Computed values

1. amorphous In-Ga-Zn oxide (In:Ga:Zn = 2:1:3), O atom (bonded to 1 In and 3 Zn at 1.90 to 2.18 Å), defect-free, quenched sample 1: r²SCAN (remark: such values missed their lab check; a learned potential made the glass) NQCC C_Q for ¹⁷O 3.09 MHz, quadrupolar asymmetry 0.10